{"formula": "C49 TiSi2", "sg": "Cmcm", "case": "(001) surface, 7.1 Å film", "xc": "PBE", "work function Φ [eV]": 4.53, "lab value": "TiSi2 (Fddd): work function = 4 eV"}